Calculated properties

rev-vdW-DF2 run on α-cristobalite SiO2(101) with 4.9 single silanols per nm², band of the Si-O stretch of O bonded to Si and Zr (one mode per cell) at the reacting site after the step O-SiMe3* + ZrCp(NMe2)3 → O-Zr(C5H5)(NMe2)2* + SiMe3(NMe2) (earlier: SiMe3(NMe2) binds at O-H and loses NMe2 as HNMe2), 1.6 nm² cell (remark: the product may have lower forms) finished: average bond length for the stretching mode = 1.610 Å